Within DFT-HSE06, the thorium sulfide ThS3 (space group P21/m) is found to have a calculated smallest valence-to-conduction band separation at the same k-point of 2.86 eV, a calculated band gap with SOC of 2.84 eV and a calculated direct band gap with SOC of 2.86 eV.
Sr2ClF3 (space group P-3m1) was studied in DFT-r2SCAN, where its calculated smallest valence-to-conduction band separation at the same k-point equals 6.74 eV.
Within DFT-HSE06, CsAgBi2O4 (space group C2/m) is found to have a calculated smallest valence-to-conduction band separation at the same k-point of 3.08 eV, a calculated band gap with SOC of 2.85 eV and a calculated direct band gap with SOC of 2.95 eV.
KIBr6 (space group P1) was studied in DFT-HSE06, where its calculated smallest valence-to-conduction band separation at the same k-point equals 2.37 eV, its calculated band gap with SOC equals 2.23 eV and its calculated direct band gap with SOC equals 2.31 eV.
Within DFT-r2SCAN, the barium praseodymium technetium nitride BaPrTcN4 (space group P21/m) (remark: 4f levels left out) is found to have a calculated smallest valence-to-conduction band separation at the same k-point of 2.08 eV.
Within DFT-HSE06, KAg(SO4)2 (space group P-1) is found to have a calculated smallest valence-to-conduction band separation at the same k-point of 2.17 eV and a calculated band gap with SOC of 2.08 eV.
KAg2CeCl8 (space group P-1) was studied in DFT-HSE06, where its calculated smallest valence-to-conduction band separation at the same k-point equals 0.48 eV.
Within DFT-HSE06, Fe5Sn(PO4)6 (space group R3) is found to have a calculated smallest valence-to-conduction band separation at the same k-point of 1.28 eV and a calculated band gap with SOC of 1.23 eV.
the cesium thorium plutonium oxide Cs2ThPu3O12 (space group C2/m) was studied in DFT-HSE06, where its calculated smallest valence-to-conduction band separation at the same k-point equals 2.22 eV.
Within DFT-HSE06, BaIrOsO6 (space group Imma) is found to have a calculated smallest valence-to-conduction band separation at the same k-point of 0.28 eV.
K3IBrCl (space group P21/m) was studied in DFT-HSE06, where its calculated smallest valence-to-conduction band separation at the same k-point equals 5.14 eV, its calculated band gap with SOC equals 4.93 eV and its calculated direct band gap with SOC equals 4.93 eV.
Within DFT-HSE06, CsSm(SeO3)2 (space group C2/c) (remark: 4f levels left out) is found to have a calculated smallest valence-to-conduction band separation at the same k-point of 5.55 eV.
the bismuth indium oxide BiInO3 (space group R3c) was studied in DFT-HSE06, where its calculated smallest valence-to-conduction band separation at the same k-point equals 4.43 eV, its calculated band gap with SOC equals 3.81 eV and its calculated direct band gap with SOC equals 3.99 eV.
SbPO2Cl6 (space group P21/c) was studied in DFT-HSE06, where its calculated smallest valence-to-conduction band separation at the same k-point equals 3.75 eV, its calculated band gap with SOC equals 3.76 eV and its calculated direct band gap with SOC equals 3.76 eV.
the thallium silver molybdenum oxide TlAgMoO4 (space group P21/m) was studied in DFT-HSE06, where its calculated smallest valence-to-conduction band separation at the same k-point equals 3.59 eV, its calculated band gap with SOC equals 3.51 eV and its calculated direct band gap with SOC equals 3.51 eV.
Within DFT-HSE06, C4H2N2O2STl2 (space group P21/c) is found to have a calculated smallest valence-to-conduction band separation at the same k-point of 3.36 eV, a calculated band gap with SOC of 3.08 eV and a calculated direct band gap with SOC of 3.22 eV.